{"compound": "ordered InP₀.₃₇₅Sb₀.₆₂₅", "space_group": "No. 8", "system": "ordering with Cm symmetry, 54% of pairs unlike", "method": "PET-OMat-S (machine-learned potential)", "remark": "without LO-TO splitting", "top zone-centre optical mode [cm^-1]": 290}
{"compound": "RhCoCdAl", "space_group": "F-43m", "method": "DFT-PBEsol", "remark": "without LO-TO splitting", "top zone-centre optical mode [cm^-1]": 266}
{"compound": "YHBrI", "space_group": "No. 164", "method": "rev-vdW-DF2", "remark": "without LO-TO splitting", "top zone-centre optical mode [cm^-1]": 1026}
{"compound": "CuAg7", "space_group": "Fm-3m", "method": "DFT-PBEsol", "remark": "without LO-TO splitting", "top zone-centre optical mode [cm^-1]": 197}